Q: What does r2SCAN on r2SCAN+rVV10 geometries give for intact adsorbed SiHMe3 on Ru(0001), with a quarter layer of O in hcp hollows (2×2) (coverage 0.99 per nm²) (remark: at best metastable, as a reacted form is lower)?
A: The work function with the adsorbate is 4.25 eV.

Task: estimate the r2SCAN on r2SCAN+rVV10 geometries result for intact adsorbed CH2 on adsorbate-free Rh (111) facet (1.01 nm⁻² coverage) (remark: at best metastable, as a reacted form is lower).
Answer: work function with the adsorbate 4.89 eV

Task: estimate the r2SCAN on r2SCAN+rVV10 geometries result for intact adsorbed SOCl2 on bare NiSi (010) substrate (Pnma axes, b < a, c) (0.89 nm⁻² coverage) (remark: the thin slab distorts; the surface is metastable, as it has a lower form; at best metastable, as a reacted form is lower).
Answer: work function with the adsorbate 4.94 eV

Task: estimate the r2SCAN on r2SCAN+rVV10 geometries result for reacted AlCl3 (split into AlCl2 (on Ru) and Cl (on Al and Ru)) on clean RuAl(110) surface (1.00 nm⁻² coverage) (remark: other products may be lower).
Answer: work function with the adsorbate 5.37 eV

Task: estimate the r2SCAN on r2SCAN+rVV10 geometries result for intact adsorbed HBr on bare Ir(111) (coverage 0.98 per nm²) (remark: at best metastable, as a reacted form is lower).
Answer: work function with the adsorbate 4.91 eV

Task: estimate the r2SCAN on r2SCAN+rVV10 geometries result for reacted GaMe3 (split into CH3Ga (on Co) and 2 × CH3 (on Co)) on adsorbate-free Co (0001) facet (1.19 nm⁻² coverage) (remark: other products may be lower).
Answer: work function with the adsorbate 3.91 eV

Task: estimate the r2SCAN on r2SCAN+rVV10 geometries result for intact adsorbed MeOH on clean TiN(100) surface (0.86 nm⁻² coverage).
Answer: work function with the adsorbate 2.29 eV

Task: estimate the r2SCAN on r2SCAN+rVV10 geometries result for reacted hexafluorobutadiene (split into C4F5 (on Co and Si) and F (on Si)) on uncovered (111) face of CoSi2 with a terminal silicon–cobalt–silicon trilayer (0.91 nm⁻² coverage) (remark: other products may be lower).
Answer: work function with the adsorbate 6.12 eV